Calculated properties

Crystal; Space group; Case; Theory; Remark; Result
Li1 Nb1 O3; #14; +1% uniaxial strain along [010]; PBEsol; -; "elastic strain energy 0.380 meV per atom; uniaxial normal stress (compression negative) 1.107 GPa"
Cr1 Nb1 O6 Pb1 Sr1; #216; -2.25% biaxial strain in the (001) plane; PET-OMat-S (machine-learned potential); -; "elastic strain energy 14.29 meV per atom; mean in-plane stress σ∥ (positive = tensile) -8.257 GPa"
InBi; Immm; -1% uniaxial strain along [100]; MACE-MPA-0 (machine-learned potential); -; "elastic strain energy 0.472 meV per atom; uniaxial normal stress (compression negative) -0.504 GPa"
FeSi-type RuSi; -; -1.5% biaxial strain in the (001) plane; PBEsol; -; "elastic strain energy 5.961 meV per atom; mean in-plane stress σ∥ (positive = tensile) -5.002 GPa"
Al1 B1 Sb2; #160; +1% biaxial strain in the (0001) plane; vdW-DF-C09; -; "elastic strain energy 2.038 meV per atom; mean in-plane stress σ∥ (positive = tensile) 1.320 GPa"
Al3 In3 N5 P1; #156; +1.5% biaxial strain in the (0001) plane, other dimensions held; r2SCAN; -; "elastic strain energy 5.989 meV per atom; mean in-plane stress σ∥ (positive = tensile) 4.551 GPa"
spinel NiIn2S4; -; -2.25% uniaxial strain along [111], other dimensions held; SevenNet-0 (machine-learned potential); -; "elastic strain energy 4.043 meV per atom; uniaxial normal stress (compression negative) -2.755 GPa"
Ca1 O4 Sr1 Ti1; #107; -2% biaxial strain in the (001) plane; SevenNet-0 (machine-learned potential); -; "elastic strain energy 8.367 meV per atom; mean in-plane stress σ∥ (positive = tensile) -5.224 GPa"
Ge3 N8 Si1 Sn2; #8; +2.4% uniaxial strain along [001], other dimensions held; PET-OMAD-S (machine-learned potential); -; "elastic strain energy 7.745 meV per atom; uniaxial normal stress (compression negative) 9.431 GPa"
cubic Ba2BiTaO6; -; +1% biaxial strain in the (110) plane, other dimensions held; PBEsol; -; "elastic strain energy 2.689 meV per atom; mean in-plane stress σ∥ (positive = tensile) 2.958 GPa"
GeSi2; C2/m; -1.5% biaxial strain in the (001) plane; SevenNet-0 (machine-learned potential); -; "elastic strain energy 4.399 meV per atom; mean in-plane stress σ∥ (positive = tensile) -2.223 GPa"
B3 C1 Cr3 V1; #38; +1.6% biaxial strain in the (001) plane, other dimensions held; PBEsol; doubtful; elastic strain energy 8.928 meV per atom